Simulation summary

| Formula | Space group | System | Theory | Remark | Result |
|---|---|---|---|---|---|
| Zn₂Ga₃AlO₈ | R-3m | ε_biax = -3% in the (0001) plane | DD-RSH-CAM | - | calculated VBM–CBM gap 6.74 eV |
| HfSn2S5Se | Cm | - | rVV10 | doubtful: the gap is so narrow that the bands may be inverted | m_e* 0.67 m_e |
| AgInSe | Cmcm | at the lattice parameters of KInSe | PBEsol | without LO-TO splitting | highest-frequency Γ mode without LO–TO splitting 173 cm^-1 |
| AgAu₂TlTiS₄ | P-42m | - | HSE06 | doubtful: it includes the strain energy of another functional's geometry | mixing energy relative to Ag₃TlTiS₄ and Au₃TlTiS₄ in the P-43m structure -1.015 meV/atom |